Simulation summary

crystal; functional; remark; result
a single Ir adatom at a close-packed step of Mo(110); transition-state theory on PBEsol with r2SCAN+rVV10's prefactor; "the same calculation in r2SCAN+rVV10 missed its lab check on barriers; the prefactor is assumed, and may be tenfold off"; "rate per path of descending the step by exchange (25 °C) 0.0051 s⁻¹; rate per path of descending the step by exchange (100 °C) 3.9 s⁻¹; rate per path of descending the step by exchange (250 °C) 7700 s⁻¹; rate per path of descending the step by exchange (400 °C) 520000 s⁻¹"
Mo monomer at an A step (square microfacet) on Rh(111); transition-state theory on PBEsol; "the same calculation in r2SCAN+rVV10 missed its lab check on barriers; the adatom is metastable, as it's lower once it enters or rearranges the surface; the prefactor is assumed, and may be tenfold off"; "rate per path of descending the step by exchange (25 °C) 6.7e+07 s⁻¹; rate per path of descending the step by exchange (100 °C) 5.9e+08 s⁻¹; rate per path of descending the step by exchange (250 °C) 7.2e+09 s⁻¹; rate per path of descending the step by exchange (400 °C) 2.9e+10 s⁻¹"
a single Cu adatom at a B step (with a triangular microfacet) of Cu(111); transition-state theory on r2SCAN+rVV10; "this method missed its lab check on barriers; the prefactor is assumed, and may be tenfold off"; "rate per path of descending the step by exchange (25 °C) 4.6e+08 s⁻¹; rate per path of descending the step by exchange (100 °C) 2.5e+09 s⁻¹; rate per path of descending the step by exchange (250 °C) 1.7e+10 s⁻¹; rate per path of descending the step by exchange (400 °C) 4.8e+10 s⁻¹"
lone Pd adatom at an A-type step edge on the Pd(111) surface; transition-state theory on r2SCAN+rVV10 with PBEsol's prefactor; "this method missed its lab check on barriers; the slab's magnetism may be an artefact; the prefactor is assumed, and may be tenfold off"; "rate per path of descending the step by exchange (25 °C) 150000 s⁻¹; rate per path of descending the step by exchange (100 °C) 4.1e+06 s⁻¹; rate per path of descending the step by exchange (250 °C) 1.7e+08 s⁻¹; rate per path of descending the step by exchange (400 °C) 1.4e+09 s⁻¹"
Al/Al(111), single adatom at a B-type step with alternating Al and Si edge atoms; transition-state theory on PBEsol with r2SCAN+rVV10's prefactor; "the same calculation in r2SCAN+rVV10 missed its lab check on barriers; the added element's arrangement is assumed; the prefactor is assumed, and may be tenfold off; only a scale, as the barrier is under 3 kT"; "rate per path of descending the step by exchange (25 °C) 6.3e+11 s⁻¹; rate per path of descending the step by exchange (100 °C) 9.1e+11 s⁻¹; rate per path of descending the step by exchange (250 °C) 1.4e+12 s⁻¹; rate per path of descending the step by exchange (400 °C) 1.8e+12 s⁻¹"
a single Ir adatom at an A step (with a square microfacet), with Mn in every second site of its edge, of Ir(111); transition-state theory on RPBE with PBEsol's prefactor; "the same calculation in r2SCAN+rVV10 missed its lab check on barriers; the adatom is metastable, as it's lower once it enters or rearranges the surface; the added element's arrangement is assumed; the prefactor is assumed, and may be tenfold off; only a scale, as the barrier is under 3 kT"; rate per path of descending the step by exchange (400 °C) 1.5e+11 s⁻¹
homoepitaxial Ru adatom at the A step of Ru(0001) (square microfacet, Cu in every third edge site); transition-state theory on PBEsol; "the same calculation in r2SCAN+rVV10 missed its lab check on barriers; the added element's arrangement is assumed; the prefactor is assumed, and may be tenfold off"; "rate per path of descending the step by exchange (25 °C) 7300 s⁻¹; rate per path of descending the step by exchange (100 °C) 400000 s⁻¹; rate per path of descending the step by exchange (250 °C) 3.9e+07 s⁻¹; rate per path of descending the step by exchange (400 °C) 4.9e+08 s⁻¹"
Ni monomer at an A step (square microfacet) on Co(0001); transition-state theory on RPBE; "the same calculation in r2SCAN+rVV10 missed its lab check on barriers; the prefactor is assumed, and may be tenfold off"; "rate per path of descending the step by exchange (25 °C) 130000 s⁻¹; rate per path of descending the step by exchange (100 °C) 3.7e+06 s⁻¹; rate per path of descending the step by exchange (250 °C) 1.8e+08 s⁻¹; rate per path of descending the step by exchange (400 °C) 1.5e+09 s⁻¹"